{"compound": "gas-phase ion-pair formation e⁻ + ZrCp2Me2 → ZrCpMe2⁺ + Cp⁻ + e⁻", "method": "B2GP-PLYP-D3(BJ)//ωB97X-D3(BJ)", "remark": "not checked against measurements", "thermodynamic threshold (T = 0 K) [eV]": 8.60}
{"compound": "the gas-phase dissociative ionization e⁻ + AlMe(tBu) → Al(tBu) + CH3⁺ + 2 e⁻", "method": "ωB97M-V//ωB97X-D3(BJ)", "remark": "not checked against measurements", "thermodynamic threshold (T = 0 K) [eV]": 11.55}
{"compound": "gas-phase dissociative electron attachment e⁻ + InCl2(OtBu) → InCl2⁻ + OtBu", "method": "B2GP-PLYP-D3(BJ)//ωB97X-D3(BJ)", "remark": "not checked against measurements", "thermodynamic threshold (T = 0 K) [eV]": -0.23}
{"compound": "the gas-phase dissociative electron attachment e⁻ + Ti(NH2)3(NMe2) → Ti(NH2)2(NMe2)⁻ + NH2", "method": "PBE0-D3(BJ)//ωB97X-D3(BJ)", "remark": "not checked against measurements; a ground state's spin is unsure", "thermodynamic threshold (T = 0 K) [eV]": 3.73}